formula, case, functional, remark, ¹¹⁵In quadrupole coupling C_Q (eQV_zz/h) [MHz]
"InGaZnO4 (amorphous, low density, 4.75 g/cm³)", "In atom (bonded to 4 O at 2.02 to 2.10 Å), pristine structure from quench run 2", r2SCAN with semicore states, "such values missed their lab check, which had only other elements; a learned potential made the glass", -292